SnTe in Fmmm, #69 by r2SCAN+rVV10 -> density of states within about 0.4 eV of the Fermi level 0.245 states/eV per atom
Sn2MoNbS8 in Pmm2, #25, Sb dopant on a Sn site (site 2 of 2), substituted fraction x = 1/4 by rVV10 -> density of states within about 0.4 eV of the Fermi level 0.457 states/eV per atom